compound; symmetry; system; functional; result
V2MoPd; P4/mmm; -; hybrid DFT (HSE06); "density of electronic states g(E) within roughly 0.2 eV on either side of the Fermi level 0.889 states/eV per atom; average Fermi velocity 3.461 10⁵ m/s; G_VRH 61.92 GPa; polycrystalline Young's modulus (Hill) 170.0 GPa; elastic stiffness coefficient c11 359.5 GPa; elastic stiffness coefficient c12 179.1 GPa"
Na2RuClBr5; I4mm; -; hybrid DFT (HSE06); formation energy from the elements -1.03 eV atom⁻¹
PdNiO2; R-3m; +0.5% biaxial strain in the (0001) plane; r2SCAN+SOC; mean atomic volume 10.6 Å3/atom
NiCo2Pt; P4/mmm; -; DFT (r2SCAN); magnetization M 1.28 μ_B/atom